Calculated properties

| crystal | space group | case | theory | remark | result |
|---|---|---|---|---|---|
| ZrO2(-111) (monoclinic, fluorinated surface, 18.0 F/nm²) | - | reaction ZrH* + F* + SiH4(g) → ZrH2* + SiH3F(g) at a top Zr atom (originally bonded to 6 F; already out on the surface, 6.4 Å from its lattice site), in a rebuilt form of the surface, 1.33 nm² cell | ωB97M-V//r2SCAN+rVV10 | not checked against measurements; includes a rearrangement of the surface; the surface has many rebuilt forms, and lower ones may exist; the surface is metastable, as it has a lower form | ligand-uptake reaction energy 0.78 eV |
| monoclinic HfO2 | - | Zr-on-Hf substitution (Zr_Hf) | DD-RSH-CAM | a charge may not be stable; a further charge may be stable | minimum stable charge q_min -2 e |
| cubic RuSi | No. 221 | Sc diffusing by the vacancy mechanism, on Si's site, paired with a vacancy of Si | PBEsol on r2SCAN geometries | the same calculation in r2SCAN missed its lab check | extrinsic diffusion activation energy (fixed vacancy concentration) 3.36 eV |
| gas-phase dissociation MoCl5(thf)⁻ → MoCl4(thf)⁻ + Cl | - | thf: tetrahydrofuran | ωB97M-V//ωB97X-D3(BJ) | not checked against measurements; far from the other functionals | dissociation energy at 0 K 2.94 eV |
| an adatom of Pt on free-standing monolayer 1T-HfSe2 | - | - | dielectric-dependent range-separated hybrid r2SCAN | depends on the cell's size; a charge is only barely stable; such values missed their lab check | (2+/+) level relative to the valence band maximum 0.04 eV; (2+/+) level's depth below the conduction band minimum 2.02 eV; (+2/+1) transition level referenced to vacuum -6.46 eV; (-/2-) level relative to the valence band maximum 2.03 eV; (-/2-) level's depth below the conduction band minimum 0.02 eV; (-1/-2) transition level referenced to vacuum -4.46 eV |
| silylation channel of the gas-phase NiCl2 + SiH2Cl2 reaction leading to Ni(SiHCl2)Cl + HCl | - | - | PW6B95-D3(BJ)//ωB97X-D3(BJ) | not checked against measurements | enthalpy of activation at 298 K (triplet pathway, from separated reactants) 98.4 kJ mol⁻¹ |
| fluorinated wurtzite ZnO(10-10) with 11.9 F/nm² | - | ligand transfer F* + MoO2Cl2 → Cl* + MoO2FCl, which hands Cl to a top Zn atom (originally bonded to 4 F and 1 O), 1.34 nm² cell | r2SCAN+rVV10 | not checked against measurements; the surface is metastable, as it has a lower form | energy of the lowest-energy bound state located relative to the separated reactants -1.62 eV |
| amorphous In-Ga-Zn oxide (In:Ga:Zn = 5:1:6) | - | In atom (with a share of the trapped electrons; neighbours O at 2.11, 2.12 and 2.20 Å; nearest metal Zn at 3.06 Å; 1.71 Å from the defect) at an O vacancy with one H 2.7 Å away (charge -1; as H on metal; the missing O was bonded to 2 In and 2 Zn; the metals nearest to the vacant site are In at 1.7 Å, Zn at 1.9 Å, In at 2.0 Å, Zn at 2.7 Å and Ga at 3.6 Å) | r2SCAN ΔSCF | not checked against measurements; a learned potential made the glass; it may ionize in a larger cell; metals trap two of the electrons, and in HSE06 such forms are almost never as stable as charge +1; without the cell's charged background, about 0.2 eV higher per unit of positive charge | E_B(In 3d) − ⟨E_B(In 3d, defect-free film)⟩ -0.76 eV |
| 4H-SiC | - | S-on-Si substitution (S_Si), 4H polytype, charge 0, Cs symmetry, local vibrational mode: the 3rd highest of 4 found about its light atoms, mostly of atoms other than the defect's S, in a phonon gap | HSE06 at r2SCAN's lattice | its lab check passed, but had no case like this | harmonic frequency ω 724 1/cm |
| argutite (GeO2) | - | Si-on-Ge substitution paired with an Al-on-Ge substitution (Si_Ge–Al_Ge), charge 0, spin 1/2, about Cs symmetry, nucleus: O with 3 Ge at 1.89 to 1.90 Å, 2.7 Å from the atom with the most spin, mean of 2 alike | r2SCAN on HSE06 geometries | - | ¹⁷O quadrupole coupling constant 7.32 MHz; Voronoi atomic spin population ρ 0.025 electrons |
| gas-phase dissociation GaMe3(py) → GaMe2(py) + CH3 | - | py: pyridine | B2GP-PLYP-D3(BJ)//ωB97X-D3(BJ) | not checked against measurements | D_0 3.13 eV |
| an O vacancy near the interface of orthorhombic HfO2(100) on amorphous SiO2 | - | 1.9 Å into the amorphous SiO2 from interface 1, total charge 0, reaction: Si-Si + H2O → Si-OH + H-Si | r2SCAN meta-GGA | one path at one site in one model; the bonds that change differ from those named; only H's modes are counted; not checked against measurements | zero-point energy contribution to the forward reaction barrier for hydrogen (¹H) -0.141 eV; ΔZPE of the forward barrier for D -0.100 eV; zero-point shift of the backward barrier, protium -0.075 eV; ZPE correction to the reverse activation energy (D) -0.053 eV; reaction-energy shift from zero-point motion for ¹H -0.066 eV; ZPE correction to the reaction energy (D) -0.047 eV |
| gaseous RhMeF2 | - | name: difluoro(methyl)rhodium | binary-encounter-Bethe (BEB) theory on G0W0 levels//ωB97X-D3(BJ) | not checked against measurements | ionization rate constant K_iz for Maxwellian electrons at T_e = 2 eV 1.5e-16 m³/s; ionization rate constant K_iz for Maxwellian electrons at T_e = 3 eV 1.4e-15 m³/s; ionization rate constant K_iz for Maxwellian electrons at T_e = 5 eV 1.1e-14 m³/s; ionization rate constant K_iz for Maxwellian electrons at T_e = 10 eV 6.4e-14 m³/s |
| Si–Si bond rupture in aqueous medium with OH⁻ as the etching species (silicon represented by the cluster Si(OH)3–Si(SiH3)3) | - | 3 further explicit waters, etchant at 1 mol/L, associative path | LC-ωPBE-D3(BJ)/SMD//B3LYP-D4 | this method missed its lab check | Gibbs free energy of the reactant complex relative to the separated reactants at 25 °C -12.2 kJ mol⁻¹; free energy of TS1 (Si–O formation with H transfer) relative to the isolated reactants at 25 °C 44.2 kJ mol⁻¹; relative free energy ΔG of the adduct IM1 at 25 °C (separated reactants taken as zero) 10.4 kJ mol⁻¹; Gibbs energy of the 2nd intermediate with respect to the infinitely separated reactants at 25 °C (bond ruptured, new group attached to the centre) -28.7 kJ mol⁻¹; free energy of the H-transfer transition state TS3 relative to the isolated reactants at 25 °C -14.0 kJ mol⁻¹; ΔG of the product complex vs. separated reactants (25 °C) -88.3 kJ mol⁻¹ |
| hexagonal La2O3 | - | Cr-on-La substitution (Cr_La), net spin 5 μB at charge -2 and 4 μB at charge -3 | HSE06 hybrid DFT | one charge is never the lowest (negative U); the spin is unsure; it has rearranged away from the named sites; the host also self-traps holes; such energies were too low in their lab check | vertical emission energy for recombination of a valence band hole with the defect in charge state -3 3.83 eV |
| interstitial O near the interface of HfO2 on Si(001) | - | 7.1 Å into the amorphous HfO2 from interface 2, the lower (001) face of Si against HfO2, bonded to 2 Hf + 1 O at charge 0, bonded to 3 Hf at charge -2, Fermi level at the VBM of Si, against O2 molecules | HSE06 hybrid DFT | one site in one model; includes a wider rearrangement of the stack; not converged with the cell's size; its depth differs with its charge; not checked against measurements | defect formation energy E_f for q = -2 -1.14 eV |
| amorphous In-Ga-Zn oxide (In:Ga:Zn = 10:1:1) | - | O atom (bonded to 3 In and 1 Ga; 3.78 Å from the defect) at interstitial H (charge -1; as a hydroxyl; nearest metals Zn at 2.5 Å, In at 2.6 Å, In at 2.8 Å, In at 2.9 Å and In at 3.3 Å) | r2SCAN meta-GGA | such values missed their lab check; a learned potential made the glass; it may ionize in a larger cell; metals trap two of the electrons, and in HSE06 such forms are almost never as stable as charge +1 | ¹⁷O quadrupole coupling C_Q (eQV_zz/h) -3.43 MHz; electric field gradient asymmetry parameter 0.64 |
| (0001) face of beta-Si3N4 bearing 6.0 NH2 and 6.0 NH species per square nanometre | - | O atom (in C9H21O3Ti; bonded to C and Ti; one of 3 alike) of the adsorbed product of the step N-H* + Ti(OiPr)4 → N-Ti(OiPr)3* + iPrOH, coverage 0.67 per nm² | HSE06 ΔSCF on r2SCAN+rVV10 geometries | not checked against measurements; the product may have lower forms | core-electron binding-energy shift of O 1s relative to O bonded to C and Ti in Ti(OiPr)4 vapour -0.91 eV |
| solid V(C11H16N)2 (C11H16N has SMILES CN1CCC(c2ccc[cH-]2)CC1) | - | molecular crystal, space group P-1, 2 formula units per primitive cell | rev-vdW-DF2 | - | mean r(V–C) 2.266 Å; closest intermolecular H···H contact 1.98 Å; shortest non-bonded N...H distance between molecules 2.57 Å; shortest non-bonded C...H distance between molecules 2.73 Å; shortest non-bonded V...C distance between molecules 4.24 Å |
| H2 on O-precovered Mo(321) (10.8 O/nm²) | - | 1.11 nm² cell | rev-vdW-DF2 | - | adsorbate-induced work function change -0.34 eV; maximum harmonic vibrational wavenumber of the adsorbate 3358 1/cm |
| ordinary Al–O bond near the interface between the Al2SiO5 film and the GaN(0001) surface | - | 1.1 Å into the amorphous Al2SiO5 from interface 2, the N face, (000-1), of GaN against Al2SiO5, total charge 0, reaction: Al-O + H2 → Al-H + H-O | HISS + transition-state theory with a kT/h prefactor | one path at one site in one model; the bonds that change differ from those named; the products have a lower arrangement; not checked against measurements | log10(k_rev/s⁻¹) with zero-point energy correction at 125 °C 5.5; log10(k_rev/s⁻¹) with zero-point energy correction at 400 °C 8.7 |
| GaAs(110), with one OH on each top Ga and one H on each top As | - | recoil ejection of AsH from the surface, kick along the outward normal to the group AsH as a whole, which has 3 As-Ga bonds to the surface and whose As lies 2.08 Å below the highest atom, 1.35 nm² cell at 0 K | HSE06 on r2SCAN geometries | not checked against measurements | frozen-fragment dissociation energy for loss of neutral AsH 5.32 eV |
| reaction NiCp(NO)* → Ni(NO)* + (Cp)* on Al-terminated NiAl(100) | - | - | optB88-vdW//rev-vdW-DF2 | this method puts whole depositions too far uphill; an adsorbate's ring lies on the surface, and has nearly left its metal | energy of reaction with all species adsorbed separately -0.25 eV |
| SiO2(101) surface (α-cristobalite) bearing 4.9 OH/nm² as single silanols | - | reaction O-Ti(C5Me5)(OMe)2* + O3 → O-Ti(OMe)2(C5Me5O3)* (oxidant's insertion; following O-H* + Ti(C5Me5)(OMe)3 → O-Ti(C5Me5)(OMe)2* + MeOH; the grafted Ti is bonded to one O of the surface), 1.63 nm² cell | RPBE//r2SCAN+rVV10 | not checked against measurements; one determinant describes ozone poorly | highest minimum-to-saddle barrier 0.67 eV; E_TS relative to separated reactants 0.68 eV; reverse activation energy, taken as the largest rise from a minimum to a saddle point 0.61 eV |
| gaseous GaO2 | - | name: gallium dioxide | binary-encounter-Bethe (BEB) theory on Hartree-Fock orbitals with an ωB97M-V threshold | this method missed its lab check | total electron-impact ionization cross section at the peak 5.72 Å² |
| bare W(110) | - | reaction SiH3(NiPr2) → SiH3* + NiPr2* (dissociative adsorption), 1.13 nm² cell | rev-vdW-DF2//r2SCAN+rVV10 | not checked against measurements | adsorption energy before reaction (negative if bound) -3.13 eV; product energy referenced to the separated reactants -2.84 eV; E(product, best site found) − E(separated reactants) -3.56 eV |
| monoclinic ZrO2 | P21/c | Os on Zr's site, charge +1, spin 3/2, about C1 symmetry, nucleus: Zr with 7 O at 2.04 to 2.35 Å, 3.38 Å from the atom with the most spin | PBEsol on HSE06 geometries | - | Voronoi atomic spin population ρ 0.013 electrons |
| clean (111) surface of aluminum | - | surface Al atom (bonded to 6 Al, and to Cl of the adsorbate; 0.4 Å above the adsorbate-free surface's top heavy atom) beside reacted Si2Cl6 (split into Cl5Si2 (on Al) and Cl (on Al)), coverage 0.91 per nm² | RPBE ΔSCF on r2SCAN+rVV10 geometries | its lab check passed, but had no case like this; other products may be lower | E_B(Al 2p3/2) (E_F = 0, calibrated to one experimental line) 73.04 eV; E_B(Al 2p3/2) − E_B(substrate Al 2p3/2) 0.40 eV |
| the reaction CHCHCC* → C2H2* + C2* on Co/Si-terminated CoSi2(110) | - | - | rev-vdW-DF2 | not checked against measurements | energy of reaction with all species adsorbed separately 0.22 eV |
| amorphous Ga-Zn oxide (Ga:Zn = 2:1) | - | O atom (bonded to 2 Ga and 1 Zn at 1.82 to 2.00 Å), defect-free, quenched sample 3 | HSE06 on r2SCAN geometries | such values missed their lab check; a learned potential made the glass | ¹⁷O quadrupole coupling C_Q (eQV_zz/h) 6.07 MHz |
| one nitrogen atom introduced into the amorphous TaC structure | - | mean over cells, at the highest saddle of the easiest endless path | r2SCAN meta-GGA | a learned potential made the glass | distance from N to the nearest host atom 1.57 Å; nearest-neighbour count of N 3.3 |
| a shorted capacitor of polar (Pca21) HfO2 (001) between N-ended TiN(111) electrodes | - | 8 cation planes thick, rock-salt TiN strained to fit the film, abrupt single-domain model, polarization counted from cubic fluorite, at the interface that the polarization points away from | r2SCAN+rVV10 | not checked against measurements; an electrode reconstructed; the film reconstructed here | interfacial Hf–Ti contact density (Hf in the film, Ti in the electrode) 14.0 per nm²; length of the shortest contact between hafnium in the film and titanium in the electrode 3.07 Å; ⟨d⟩ of Hf(film)–Ti(electrode) contacts 3.54 Å |